Simulation summary

melt-quenched amorphous InGaZnO4 (quench rate 270 K/ps), Ga atom (bonded to 4 O at 1.81 to 1.89 Å), undefected host, quenched structure no. 8 / LAK on r2SCAN geometries (remark: such values missed their lab check; a learned potential made the glass) / NQCC C_Q for Ga-71 14.4 MHz